r2SCAN run on tetragonal barium tungstate, Ru-for-W substitution (Ru_W), 1-in-4 replacement finished: lattice parameter a = 5.628 Å, c-axis length = 12.73 Å, mean dopant–neighbour distance over the 4 closest atoms = 1.773 Å, ΔV_atom/V_atom = -0.187 %
r2SCAN run on Y2Hf2Ir3 (space group R-3m), (10-11) surface, 7.8 Å film finished: average nearest-neighbor distance = 2.689 Å, slab thickness between the outermost nuclei = 6.484 Å, minimum distance between any two atoms = 2.621 Å